formula  space group  case  theory  remark  result
MnZnAsO  P4/nmm  -  HSE06  doubtful  density of states within about 0.4 eV of the Fermi level 0.231 states/eV per atom
Co13Ni3  Amm2  neutral Ni vacancy (next to 9 Co and 3 Ni), 32-atom cell  PBEsol  -  density of states within about 0.4 eV of the Fermi level 1.006 states/eV per atom; spin polarisation near the Fermi level -56.52 %; net spin moment of the cell 45.43 μB; largest spin moment on one atom 1.718 μB
ordered LiIn0.5Ga0.5S2  I-4  -  PBEsol  -  mean electronic relative permittivity 5.067; long-wavelength refractive index (mean over directions) 2.251; birefringence (extraordinary less ordinary index) 0.071
PtPd2Ge4  R-3m  -  r²SCAN  -  volume 17.5 Å³ per atom
V2Ta2C3(001)  C2/m  10.0 Å slab  PBEsol  -  surface energy 2.56 J/m²
BeSrAsH  P4/nmm  neutral interstitial O, 32 atoms per supercell  HSE03  -  computed widest gap near the Fermi level 1.542 eV; computed gap between filled and empty levels 1.542 eV
Al3Ni  Pnma  -  SevenNet-0 (machine-learned potential)  -  volume 14.7 Å³ per atom
TaBa2As3  -  (100)-oriented film, about 13 Å thick, orientation given in the ordered crystal's axes, with bismuth in place of the outermost arsenic  BLYP  -  work function 2.37 eV